cubic Cr4NbV (F-43m), 1/1 superlattice | r²SCAN | DOS within ~0.4 eV of E_F 1.107 states/eV per atom
Ti3Sn (Pmmn) | GGA-PBEsol | DOS within ~0.4 eV of E_F 1.115 states/eV per atom
trigonal Al3Pt2 (P-3m1) | DFT-LDA | DOS within ~0.4 eV of E_F 0.185 states/eV per atom
orthorhombic ordered In2Te0.25Se0.25S0.5 (Pmm2), 2/2 superlattice | GGA-PBEsol (remark: doubtful) | DOS within ~0.4 eV of E_F 0.300 states/eV per atom
orthorhombic C3Hf2SZr2 (Cmm2), 2/2 superlattice | GGA-PBEsol | DOS within ~0.4 eV of E_F 0.255 states/eV per atom
monoclinic Au4Ba3Pd4Pt (P2), 2/2 superlattice | GGA-PBEsol | DOS within ~0.4 eV of E_F 0.319 states/eV per atom
orthorhombic Au2BiIn (Amm2) | DFT-LDA | DOS within ~0.4 eV of E_F 0.394 states/eV per atom
BaAuSn (Pnma) | r²SCAN | DOS within ~0.4 eV of E_F 0.573 states/eV per atom
cubic In2Rh (Fm-3m) | MS0 | DOS within ~0.4 eV of E_F 0.492 states/eV per atom
tetragonal Ba2Cu3MgSb4 (P-4m2) | TASK | DOS within ~0.4 eV of E_F 0.121 states/eV per atom
tetragonal CoFeNi2 (P4/mmm) | GAM | DOS within ~0.4 eV of E_F 0.860 states/eV per atom | spin polarization around the Fermi energy -69.10 % | highest spin moment of any atom 2.999 μ_B
trigonal AlScZr (P3m1), 2/2 superlattice | DFT-LDA | DOS within ~0.4 eV of E_F 1.075 states/eV per atom
hexagonal ordered Pd2Te0.5S0.5 (P-6m2), 1/1 superlattice | r²SCAN | DOS within ~0.4 eV of E_F 0.544 states/eV per atom | polycrystalline shear modulus in the Voigt-Reuss-Hill approximation 19.46 GPa | VRH Young's modulus 55.58 GPa | Poisson's ratio from the Hill-averaged bulk and shear moduli 0.428 | speed of sound (longitudinal, polycrystalline) 4.124 km/s | speed of sound (shear waves, polycrystal) 1.463 km/s
orthorhombic CoMn2NiSi2 (Pmc21), 1/1 superlattice | DFT-LDA | DOS within ~0.4 eV of E_F 0.628 states/eV per atom | spin polarization around the Fermi energy -27.15 % | highest spin moment of any atom 2.853 μ_B
tetragonal Cu2InZr3 (P4/mmm) | GGA-PBEsol | DOS within ~0.4 eV of E_F 0.850 states/eV per atom
orthorhombic AuPdTi (Cmme), 2/2 superlattice | GGA-PBEsol | DOS within ~0.4 eV of E_F 0.514 states/eV per atom
rhombohedral Ag2AuNi (R3m) | r²SCAN | DOS within ~0.4 eV of E_F 0.635 states/eV per atom | spin polarization around the Fermi energy -52.48 % | highest spin moment of any atom 0.613 μ_B
orthorhombic Co4FePt (Amm2) | GGA-PBEsol | DOS within ~0.4 eV of E_F 1.160 states/eV per atom | spin polarization around the Fermi energy -48.48 % | highest spin moment of any atom 2.612 μ_B
tetragonal Ge2Ni3Pd (P4mm) | rSCAN | DOS within ~0.4 eV of E_F 0.259 states/eV per atom
hexagonal BaPb2Rh3 (P6/mmm) | LDA (VWN) | DOS within ~0.4 eV of E_F 0.506 states/eV per atom
γ'-CMo (P63/mmc) | DFT-LDA | DOS within ~0.4 eV of E_F 0.398 states/eV per atom
tetragonal AlNbTaW (P4mm), 3/3 superlattice | GGA-PBEsol | DOS within ~0.4 eV of E_F 0.666 states/eV per atom
cubic ordered Pd3Al0.5In0.5 (Fm-3m), 1/1 superlattice | HSE | DOS within ~0.4 eV of E_F 0.540 states/eV per atom
tetragonal CrFeGeSi (P4/mmm), 2/2 superlattice | GGA-PBEsol | DOS within ~0.4 eV of E_F 0.977 states/eV per atom | spin polarization around the Fermi energy -25.49 % | highest spin moment of any atom 1.988 μ_B | magnetocrystalline anisotropy per atom (positive favours an easy axis over an easy plane) -0.017 meV per atom | uniaxial magnetocrystalline anisotropy constant K_u (positive for easy axis) -0.236 MJ/m³ | orbital moment m_orb of the most strongly magnetic element 0.004 μ_B
orthorhombic Cu2Ta5V5 (Pmmm), 1/1 superlattice | r2SCAN+SOC | DOS within ~0.4 eV of E_F 1.183 states/eV per atom
trigonal ordered RuSi0.5Ge0.5 (P-3m1), 3/3 superlattice | r²SCAN | DOS within ~0.4 eV of E_F 0.211 states/eV per atom
TiW2Mn (P4/nmm) | vdW-DF2 | DOS within ~0.4 eV of E_F 0.615 states/eV per atom
rhombohedral Ni4Ti (R-3m) | r²SCAN | DOS within ~0.4 eV of E_F 1.157 states/eV per atom | spin polarization around the Fermi energy -47.22 % | highest spin moment of any atom 0.807 μ_B
omega-Ti | SCAN | DOS within ~0.4 eV of E_F 1.055 states/eV per atom
orthorhombic Ag2In (Cmcm) | GGA-PBEsol | DOS within ~0.4 eV of E_F 0.274 states/eV per atom
trigonal Au4BiIn4Sn (P3m1), 1/1 superlattice | revTPSS (remark: doubtful: differences from other cells or methods may come from unequal k-meshes, smearings or other settings) | DOS within ~0.4 eV of E_F 0.432 states/eV per atom
SrNiS3 (P63/mmc) | DFT-LDA (remark: doubtful: the average over energy may be far from the value at the Fermi level itself, and can even change the other way) | DOS within ~0.4 eV of E_F 0.556 states/eV per atom